DFT results

According to hybrid DFT (HSE06), Ba2SrSb2 (P-3m1) has a calculated Eg (direct) of 1.126 eV. At the DFT (r2SCAN) level, Ru3CuAl2 (P4/mmm) shows an E_form of -0.3 eV/atom. According to hybrid DFT (HSE06), ordered ZnSe0.5S0.5 (Cm) has a calculated VBM–CBM gap of 2.9 eV. According to rVV10, laitakarite (Bi4Se3) (under biaxial strain of +1% in the (0001) plane) has a strain energy per atom of 1.210 meV atom⁻¹ and an average in-plane normal stress (+ tensile, − compressive) of 0.621 GPa.